DFT results

- ordered Cd0.25Zn0.75Te in P-4m2, -0.8% biaxial strain in the (001) plane: Stillinger-Weber (force field) V/N 29.5 Å³ per atom
- Sn2O3 in P21/c, -0.75% biaxial strain in the (001) plane: PBEsol V/N 13.8 Å³ per atom
- Ba2Pd3P in Pmm2: r²SCAN+rVV10 average DOS within approximately ±0.2 eV of the Fermi level 0.489 states/eV per atom
- SnGe4SSe4 in R3m, -3% uniaxial strain along [0001]: HSE06 calculated electronic band gap 0.58 eV
- stannite-type Cu2CoSnS4: PET-OMat-S (machine-learned potential) (remark: not the ground state; without LO-TO splitting) highest Γ-point phonon frequency 317 cm⁻¹
- In2GaAl2N5 in R3m, +2% uniaxial strain along [1-100], other dimensions held: PBEsol (remark: without LO-TO splitting) highest Γ-point phonon frequency 795 cm⁻¹
- VPt5 in P4/mmm: MACE-MPA-0 (machine-learned potential) lowest zone-centre optic mode frequency (negative when imaginary) 44.80 cm⁻¹
- CsOsF6 in R-3m: vdW-DF-C09 magnetic moment per atom 0.38 μB per atom
- BeAgVO4 in I-4: r2SCAN enthalpy of formation -2.20 eV per atom
- Nb8Au in I4/mmm: r2SCAN average DOS within approximately ±0.2 eV of the Fermi level 0.839 states/eV per atom
- Zr2NTe in P63/mmc: PET-MAD-S 1.6 (machine-learned potential) C44 96.02 GPa, Poisson's ratio (Voigt–Reuss–Hill average) 0.238, longitudinal wave velocity of the polycrystalline aggregate 5.696 km s⁻¹, polycrystalline shear wave velocity 3.338 km s⁻¹, Debye temperature (elastic) 423.3 K
- CuNO3 in R-3c: TASK hole effective mass (harmonic mean over directions) 3.474 m0
- Ca6Te2Se3 in C2/m: HSE06 V/N 30.5 Å³ per atom
- Pd3Cd in Pm-3m: r2SCAN average DOS within approximately ±0.2 eV of the Fermi level 0.919 states/eV per atom
- CsKPdC2 in P3m1: rev-vdW-DF2 calculated electronic band gap 1.47 eV
- ScCuZnAl in F-43m: PET-OMAD-S (machine-learned potential) bulk modulus K 97 GPa
- ScNiPdIn in F-43m: optB88-vdW enthalpy of formation -0.63 eV per atom
- YWN3 in Ama2: PBEsol static dielectric constant κ 21.9
- ScAu4In in Cmmm: r2SCAN V/N 18.5 Å³ per atom
- FrCs3I4 in Cmmm: PET-MAD-S 1.6 (machine-learned potential) bulk modulus K 8 GPa
- Mg5ZnS3Se3 in R3: PBEsol enthalpy of formation -1.20 eV per atom
- TaReS2Se2 in P3m1: optB88-vdW C33 60.91 GPa, C44 10.50 GPa, Poisson's ratio (Voigt–Reuss–Hill average) 0.312
- Ca2AlGaO5 in Cm: PBEsol V/N 11.7 Å³ per atom
- Na2HgSnSe3S in P1: r2SCAN bulk modulus K 27 GPa
- Al7As4Sb3 in R3m: GAM CBM effective mass 0.08 m0
- Nb2H in C2/m: r2SCAN V/N 12.8 Å³ per atom
- Cu2SiO3 in Cmc21: PBEsol enthalpy of formation -1.50 eV per atom
- In5Ge in Cmmm: HSE06 (remark: doubtful: it relaxed to a cell whose proportions differ from the given one's by over 8%) calculated electronic band gap 0.00 eV
- NaBaAgGeSe4 in I-4: HISS V/N 27.7 Å³ per atom
- Ti6Nb2VZn3 in Cmmm, +1.2% biaxial strain in the (001) plane: HISS calculated electronic band gap 0.00 eV
- NiPSe3 in C2/m, +3.6% biaxial strain in the (001) plane, other dimensions held: r²SCAN+rVV10 (remark: not the ground state; without LO-TO splitting) highest Γ-point phonon frequency 506 cm⁻¹
- LiHf2Ti in P4/mmm: HSE06 Debye temperature (elastic) 277.1 K